Relaxed structures from a DFT study of S on C's site at the 30° Shockley partial in C (Fd-3m)

They can include metastable forms and reference structures, such as a clean host or a free molecule. Learned potentials proposed many of the starting structures, and made any amorphous part.

The defect in the dipole's cell (C575S, charge +1, net moment 1 μB), relaxed in r2SCAN:
576
Lattice="13.4648 -12.3769 0.6472 12.7765 12.3769 -0.4994 0 0 10.0687" pbc="T T T"
C 7.857 4.353 -0.157
C 7.858 5.914 -0.171
C 10.811 3.852 -0.055
C 16.615 4.387 -0.075
C 12.255 5.91 -0.053
C 16.608 5.917 -0.087
C 9.329 6.428 -0.108
C 18.054 6.433 -0.132
C 9.343 7.98 -0.09
C 9.4 1.782 -0.022
C 13.768 1.802 0.016
C 10.845 2.31 -0.015
C 15.201 2.325 -0.005
C 15.175 3.864 -0.042
C 12.264 4.369 -0.043
C 13.709 6.423 -0.05
C 13.719 7.962 -0.036
C 10.818 8.486 -0.043
C 15.169 8.472 -0.046
C 10.858 10.03 0.005
C 15.193 10.01 -0.01
C 12.331 10.546 0.029
C 8.115 -0.293 0.134
C 12.392 -0.262 0.089
C 16.696 -0.252 0.106
C 9.506 0.237 0.078
C 13.822 0.258 0.073
C 8.141 -1.854 0.205
C 16.827 -1.799 0.193
C 18.063 0.311 0.161
C 18.378 -4.375 0.322
C 6.735 -3.941 0.309
C 6.734 -2.455 0.301
C 5.279 -4.428 0.371
C 19.86 -3.86 0.402
C 19.863 -2.303 0.402
C 3.851 -1.86 0.466
C 21.379 -1.781 0.605
C 3.885 -0.282 0.558
C 2.505 0.25 0.621
C 2.629 1.815 0.74
C 25.88 -0.263 0.757
C 24.461 0.267 0.791
C 4.13 2.316 0.804
C 21.492 -0.225 0.855
C 4.161 3.861 0.866
C 21.665 2.385 0.98
C 21.681 3.91 0.999
C 5.643 4.355 0.981
C 20.225 1.896 1.105
C 8.607 3.841 1.142
C 18.785 4.41 1.104
C 18.782 5.931 1.1
C 7.123 6.437 1.053
C 6.025 -0.437 1.2
C 7.182 1.744 1.156
C 8.637 2.294 1.189
C 17.358 2.357 1.219
C 12.999 3.856 1.227
C 17.343 3.887 1.175
C 10.069 4.364 1.181
C 14.445 4.373 1.217
C 10.062 5.912 1.17
C 14.435 5.91 1.205
C 11.526 6.425 1.2
C 15.883 6.425 1.184
C 11.539 7.969 1.217
C 15.888 7.956 1.192
C 13.001 8.48 1.233
C 11.653 0.252 1.338
C 15.967 0.266 1.339
C 11.589 1.795 1.27
C 15.931 1.815 1.261
C 13.03 2.315 1.263
C 13.036 10.023 1.274
C 14.493 10.538 1.276
C 11.75 -10.542 1.376
C 13.208 -10.028 1.381
C 13.24 -8.485 1.426
C 14.702 -7.976 1.446
C 13.231 -3.861 1.445
C 13.194 -2.321 1.414
C 10.286 -1.816 1.419
C 14.634 -1.803 1.411
C 10.224 -0.272 1.363
C 14.553 -0.257 1.352
C 18.861 -0.216 1.372
C 7.346 0.202 1.352
C 10.35 -7.96 1.464
C 10.353 -6.427 1.476
C 14.711 -6.432 1.467
C 11.8 -5.914 1.459
C 16.175 -5.923 1.501
C 11.786 -4.376 1.452
C 16.164 -4.376 1.494
C 8.885 -3.882 1.494
C 17.626 -3.858 1.538
C 8.86 -2.345 1.464
C 17.59 -2.311 1.498
C 6.008 -1.909 1.548
C 19.046 -1.766 1.536
C 20.198 0.425 1.462
C 19.118 -6.457 1.626
C 7.455 -5.936 1.554
C 7.45 -4.416 1.552
C 20.599 -4.379 1.7
C 4.556 -3.916 1.654
C 4.572 -2.393 1.669
C 22.081 -3.874 1.802
C 4.737 0.213 1.792
C 22.114 -2.326 1.859
C 23.615 -1.821 1.917
C 1.785 -0.271 1.86
C 0.367 0.259 1.894
C 23.738 -0.256 2.029
C 22.354 0.276 2.089
C 4.865 1.764 2.059
C 22.389 1.854 2.183
C 6.385 2.246 2.305
C 6.385 3.821 2.289
C 19.501 3.938 2.346
C 20.958 4.425 2.283
C 7.858 5.914 2.346
C 19.5 2.451 2.355
C 7.858 4.352 2.361
C 16.617 4.389 2.443
C 16.609 5.919 2.43
C 9.328 6.429 2.41
C 18.056 6.433 2.384
C 9.342 7.982 2.428
C 9.392 1.781 2.499
C 13.769 1.802 2.535
C 18.089 1.854 2.47
C 10.842 2.308 2.504
C 15.203 2.325 2.513
C 10.809 3.851 2.463
C 15.177 3.864 2.476
C 12.264 4.368 2.475
C 12.255 5.91 2.464
C 13.71 6.424 2.467
C 13.721 7.964 2.48
C 10.817 8.487 2.476
C 15.174 8.475 2.471
C 10.855 10.031 2.523
C 15.206 10.016 2.505
C 12.327 10.546 2.548
C 13.914 -10.55 2.626
C 12.396 -0.261 2.609
C 16.714 -0.245 2.613
C 9.466 0.239 2.609
C 13.823 0.257 2.594
C 18.109 0.287 2.572
C 11.049 -10.015 2.661
C 15.387 -10.036 2.653
C 11.07 -8.475 2.701
C 15.424 -8.493 2.705
C 12.521 -7.966 2.695
C 12.527 -6.427 2.713
C 9.628 -5.918 2.748
C 13.981 -5.915 2.72
C 9.616 -4.387 2.74
C 13.968 -4.374 2.714
C 11.055 -3.865 2.71
C 15.421 -3.86 2.729
C 11.023 -2.326 2.68
C 15.383 -2.318 2.694
C 8.118 -1.835 2.727
C 12.457 -1.805 2.66
C 16.827 -1.792 2.706
C 8.023 -0.301 2.662
C 16.899 -7.99 2.757
C 8.183 -6.436 2.788
C 16.91 -6.439 2.778
C 18.382 -5.929 2.847
C 18.38 -4.366 2.835
C 6.716 -3.898 2.83
C 6.701 -2.354 2.822
C 5.277 -4.419 2.888
C 19.858 -3.839 2.904
C 19.86 -2.269 2.888
C 3.886 -1.859 2.98
C 21.399 -1.781 3.108
C 3.991 -0.302 3.062
C 2.553 0.246 3.12
C 20.27 0.43 3.179
C 25.872 -0.263 3.283
C 21.586 -0.224 3.308
C 24.453 0.267 3.316
C 2.642 1.81 3.251
C 4.135 2.309 3.316
C 4.164 3.86 3.379
C 20.257 1.906 3.527
C 21.68 2.398 3.477
C 21.688 3.917 3.51
C 5.645 4.355 3.496
C 18.785 4.418 3.63
C 18.781 5.936 3.625
C 7.121 6.443 3.567
C 7.16 1.737 3.683
C 8.63 2.288 3.709
C 17.368 2.348 3.727
C 8.603 3.838 3.66
C 12.999 3.856 3.744
C 17.347 3.885 3.692
C 10.068 4.363 3.698
C 14.445 4.374 3.733
C 10.062 5.911 3.686
C 14.435 5.911 3.722
C 11.526 6.424 3.716
C 15.881 6.426 3.701
C 11.54 7.967 3.732
C 15.886 7.955 3.711
C 13.003 8.48 3.748
C 18.968 -0.204 3.782
C 11.656 0.252 3.848
C 15.993 0.268 3.847
C 11.591 1.796 3.786
C 15.941 1.814 3.777
C 13.031 2.315 3.779
C 13.04 10.022 3.787
C 14.498 10.538 3.789
C 11.749 -10.541 3.895
C 13.207 -10.026 3.9
C 13.24 -8.484 3.944
C 13.197 -2.319 3.932
C 10.288 -1.815 3.931
C 14.638 -1.8 3.928
C 10.231 -0.271 3.871
C 14.567 -0.256 3.869
C 7.27 0.201 3.936
C 10.354 -7.955 3.979
C 14.703 -7.973 3.963
C 10.355 -6.424 3.993
C 14.713 -6.429 3.984
C 11.801 -5.912 3.976
C 16.177 -5.919 4.018
C 11.788 -4.375 3.969
C 16.168 -4.37 4.01
C 8.886 -3.882 4.005
C 13.233 -3.859 3.962
C 8.862 -2.345 3.976
C 17.605 -2.296 4.006
C 19.078 -1.744 4.031
C 19.119 -6.454 4.141
C 7.456 -5.934 4.064
C 7.45 -4.416 4.059
C 17.634 -3.848 4.052
C 20.596 -4.365 4.211
C 4.552 -3.918 4.176
C 4.562 -2.399 4.205
C 5.983 -1.905 4.159
C 22.078 -3.868 4.32
C 22.111 -2.318 4.376
C 23.607 -1.816 4.437
C 1.799 -0.272 4.364
C 4.658 0.219 4.376
C 0.382 0.259 4.398
C 5.97 -0.434 4.524
C 23.705 -0.251 4.558
C 22.271 0.297 4.609
C 4.843 1.774 4.588
C 22.365 1.858 4.698
C 6.378 2.258 4.825
C 6.381 3.825 4.807
C 20.964 4.421 4.798
C 19.538 2.364 4.855
C 19.522 3.905 4.855
C 7.857 4.353 4.877
C 7.858 5.915 4.86
C 16.608 5.919 4.945
C 9.329 6.429 4.925
C 18.054 6.436 4.901
C 9.344 7.98 4.942
C 18.212 0.305 5.042
C 9.4 1.782 5.013
C 18.118 1.843 4.969
C 10.845 2.31 5.02
C 15.205 2.325 5.026
C 10.811 3.852 4.98
C 15.177 3.865 4.991
C 12.264 4.369 4.992
C 16.616 4.391 4.956
C 12.255 5.91 4.981
C 13.709 6.423 4.985
C 13.719 7.963 4.998
C 10.82 8.486 4.99
C 15.169 8.472 4.989
C 10.862 10.028 5.036
C 15.193 10.011 5.024
C 13.921 -10.55 5.138
C 12.394 -0.261 5.125
C 16.766 -0.241 5.105
C 9.506 0.237 5.113
C 13.826 0.258 5.107
C 13.771 1.802 5.05
C 12.335 10.545 5.061
C 11.043 -10.017 5.179
C 15.391 -10.037 5.167
C 11.069 -8.475 5.218
C 15.427 -8.493 5.22
C 12.522 -7.966 5.212
C 12.528 -6.425 5.23
C 13.983 -5.914 5.236
C 13.971 -4.372 5.23
C 11.055 -3.863 5.228
C 15.427 -3.856 5.245
C 11.021 -2.324 5.197
C 15.391 -2.312 5.208
C 8.141 -1.853 5.24
C 12.457 -1.804 5.177
C 16.844 -1.784 5.215
C 8.114 -0.292 5.169
C 16.901 -7.99 5.272
C 8.182 -6.432 5.305
C 16.912 -6.437 5.294
C 9.628 -5.916 5.265
C 9.615 -4.384 5.257
C 18.382 -4.361 5.349
C 6.736 -3.94 5.343
C 6.734 -2.454 5.335
C 18.383 -5.926 5.363
C 5.279 -4.426 5.405
C 19.857 -3.831 5.42
C 19.86 -2.25 5.405
C 3.851 -1.859 5.5
C 21.386 -1.771 5.631
C 3.885 -0.282 5.592
C 2.505 0.251 5.655
C 25.891 -0.263 5.786
C 24.48 0.267 5.816
C 2.63 1.815 5.774
C 4.13 2.316 5.838
C 21.539 -0.217 5.864
C 4.161 3.862 5.899
C 21.681 2.399 6.006
C 21.689 3.92 6.03
C 5.644 4.357 6.014
C 20.241 1.927 6.108
C 18.787 4.421 6.134
C 18.782 5.937 6.135
C 7.123 6.44 6.082
C 6.025 -0.437 6.235
C 7.182 1.744 6.19
C 8.637 2.294 6.223
C 17.369 2.362 6.227
C 8.607 3.842 6.176
C 17.348 3.891 6.199
C 10.069 4.365 6.215
C 14.446 4.373 6.25
C 10.062 5.912 6.203
C 14.436 5.911 6.239
C 11.526 6.425 6.234
C 15.883 6.425 6.218
C 15.888 7.956 6.227
C 18.906 -0.188 6.338
C 16.004 0.273 6.346
C 11.59 1.795 6.304
C 15.945 1.819 6.285
C 13.032 2.315 6.296
C 13 3.856 6.261
C 11.539 7.969 6.251
C 13.002 8.48 6.267
C 13.038 10.023 6.308
C 14.494 10.538 6.311
C 11.76 -10.539 6.406
C 13.213 -10.026 6.413
C 13.2 -2.317 6.447
C 14.644 -1.798 6.441
C 10.225 -0.272 6.397
C 14.575 -0.254 6.375
C 7.345 0.202 6.386
C 11.655 0.252 6.372
C 20.255 0.453 6.437
C 13.243 -8.483 6.459
C 10.356 -7.954 6.496
C 14.704 -7.973 6.479
C 10.356 -6.423 6.51
C 14.714 -6.429 6.5
C 11.803 -5.91 6.492
C 16.178 -5.919 6.534
C 11.789 -4.373 6.486
C 16.169 -4.37 6.526
C 8.886 -3.881 6.528
C 13.235 -3.858 6.478
C 8.86 -2.344 6.498
C 17.604 -2.297 6.524
C 10.287 -1.815 6.454
C 7.457 -5.932 6.588
C 7.45 -4.414 6.587
C 17.634 -3.848 6.568
C 6.008 -1.909 6.583
C 19.06 -1.744 6.557
C 19.119 -6.454 6.658
C 20.601 -4.372 6.723
C 4.557 -3.915 6.689
C 4.572 -2.392 6.704
C 22.084 -3.873 6.832
C 4.737 0.213 6.827
C 22.122 -2.327 6.885
C 23.626 -1.823 6.947
C 1.786 -0.271 6.895
C 0.37 0.259 6.928
C 23.773 -0.257 7.05
C 22.412 0.275 7.092
C 4.864 1.765 7.093
C 22.412 1.864 7.206
C 6.385 2.246 7.339
C 6.385 3.822 7.323
C 20.964 4.431 7.315
C 19.512 2.467 7.365
C 19.506 3.948 7.374
C 7.858 4.352 7.394
C 7.858 5.915 7.378
C 9.328 6.429 7.444
C 18.056 6.434 7.419
C 18.099 0.359 7.511
C 9.392 1.781 7.533
C 18.091 1.886 7.482
C 10.843 2.308 7.538
C 15.207 2.325 7.542
C 10.81 3.851 7.497
C 15.178 3.864 7.508
C 12.264 4.368 7.509
C 16.619 4.387 7.474
C 12.255 5.91 7.498
C 16.61 5.918 7.464
C 13.71 6.424 7.502
C 9.343 7.982 7.461
C 13.721 7.964 7.515
C 10.817 8.487 7.51
C 15.174 8.475 7.505
C 15.206 10.016 7.54
C 12.401 -0.26 7.639
C 16.729 -0.231 7.637
C 9.466 0.239 7.643
C 13.832 0.259 7.621
C 13.773 1.802 7.566
C 10.857 10.031 7.558
C 12.329 10.546 7.584
C 13.916 -10.55 7.66
C 11.062 -10.009 7.691
C 15.388 -10.036 7.687
C 11.077 -8.47 7.734
C 15.425 -8.493 7.739
C 12.525 -7.963 7.729
C 12.53 -6.424 7.747
C 13.971 -4.371 7.747
C 11.057 -3.864 7.744
C 11.025 -2.325 7.714
C 15.391 -2.312 7.727
C 12.46 -1.804 7.693
C 16.846 -1.783 7.736
C 8.023 -0.301 7.696
C 16.899 -7.99 7.791
C 8.186 -6.432 7.822
C 16.911 -6.438 7.811
C 9.63 -5.915 7.782
C 13.984 -5.913 7.753
C 9.618 -4.385 7.774
C 15.427 -3.857 7.762
C 8.118 -1.835 7.762
C 18.383 -5.929 7.88
C 5.277 -4.419 7.924
C 18.382 -4.367 7.866
C 6.716 -3.898 7.865
C 19.867 -3.852 7.932
C 6.701 -2.354 7.857
C 19.883 -2.291 7.918
C 3.886 -1.859 8.015
C 20.433 0.472 7.99
C 21.422 -1.786 8.136
C 3.99 -0.302 8.097
C 2.552 0.246 8.155
C 25.875 -0.262 8.321
C 21.657 -0.224 8.299
C 2.641 1.81 8.286
C 24.459 0.269 8.351
C 4.135 2.308 8.351
C 4.164 3.859 8.414
C 20.287 1.919 8.514
C 21.699 2.41 8.505
C 21.694 3.924 8.543
C 5.645 4.354 8.53
C 7.123 6.439 8.602
C 7.16 1.737 8.717
C 8.63 2.288 8.743
C 8.603 3.838 8.694
C 17.346 3.885 8.728
C 10.068 4.363 8.732
C 18.786 4.412 8.664
C 10.061 5.911 8.721
C 18.782 5.932 8.661
C 15.882 6.424 8.736
C 15.886 7.954 8.746
C 11.592 1.796 8.819
C 15.936 1.817 8.811
C 13.032 2.315 8.812
C 17.36 2.349 8.764
C 13 3.856 8.777
C 14.445 4.373 8.767
C 14.435 5.91 8.756
C 11.526 6.424 8.751
C 11.539 7.968 8.768
C 13.002 8.48 8.784
C 13.039 10.022 8.823
C 14.497 10.538 8.824
C 11.752 -10.54 8.93
C 13.208 -10.026 8.935
C 10.232 -0.271 8.904
C 14.565 -0.255 8.898
S 19.116 -0.169 8.935
C 11.658 0.252 8.88
C 15.988 0.273 8.881
C 13.24 -8.483 8.978
C 10.358 -7.952 9.013
C 14.702 -7.974 8.998
C 10.357 -6.423 9.027
C 14.712 -6.431 9.018
C 11.803 -5.911 9.01
C 11.788 -4.374 9.003
C 16.165 -4.376 9.045
C 8.887 -3.882 9.04
C 13.234 -3.859 8.996
C 8.862 -2.345 9.01
C 13.197 -2.318 8.964
C 10.288 -1.815 8.965
C 14.639 -1.8 8.96
C 7.27 0.201 8.971
C 7.456 -5.936 9.099
C 16.176 -5.922 9.052
C 7.45 -4.416 9.094
C 17.629 -3.863 9.089
C 17.595 -2.317 9.051
C 19.109 -1.885 9.122
C 19.119 -6.456 9.175
C 20.6 -4.375 9.249
C 4.552 -3.919 9.211
C 4.562 -2.4 9.24
C 5.983 -1.906 9.193
C 22.079 -3.871 9.356
C 22.114 -2.319 9.414
C 1.796 -0.272 9.401
C 4.658 0.219 9.411
C 0.378 0.258 9.436
C 23.606 -1.816 9.475
C 5.97 -0.434 9.558
C 23.697 -0.25 9.599
C 22.257 0.301 9.646
C 4.843 1.774 9.622
C 22.358 1.857 9.736
C 6.381 3.825 9.842
C 20.962 4.412 9.833
C 6.377 2.257 9.86
C 19.53 2.328 9.9
C 19.52 3.886 9.889
C 18.084 1.845 10.033
C 13.919 -10.551 10.175
C 11.039 -10.018 10.215
C 15.39 -10.038 10.202
C 12.52 -7.968 10.247
C 11.021 -2.325 10.231
C 15.381 -2.321 10.244
C 12.455 -1.805 10.211
C 11.067 -8.477 10.254
C 15.425 -8.494 10.255
C 16.899 -7.993 10.307
C 8.18 -6.437 10.34
C 12.527 -6.427 10.264
C 16.91 -6.442 10.329
C 9.627 -5.919 10.3
C 13.981 -5.916 10.271
C 9.614 -4.386 10.292
C 13.968 -4.375 10.265
C 11.054 -3.865 10.262
C 15.421 -3.863 10.281
C 18.381 -5.934 10.399
